First-principles data

ZrHfO4 (Pc), Y_Zr-Ta_Hf complex, polar orthorhombic phase, Hf and Zr in alternate (001) planes, charge +1, spin 1/2, about C1 symmetry, nucleus: Ta with 7 O at 1.92 to 2.26 Å, part of the defect, 4.84 Å from the atom with the most spin by PBEsol on HSE06 geometries (remark: transition-metal guests' couplings missed their lab check; a lower, rearranged state exists; the isotropic part lacks core polarization) => axial ¹⁸¹Ta hyperfine coupling b (A∥ = a + 2b) 0.23 MHz
Al3Sc (Pm-3m), Re on Sc's site, rich limits set by the pure elements or spontaneous vacancies, ignoring other compounds by PBEsol on r2SCAN geometries (remark: not checked against measurements) => solution energy (Al-rich, Re from bulk Re) 0.73 eV, solution energy (Sc-rich, Re from bulk Re) 2.63 eV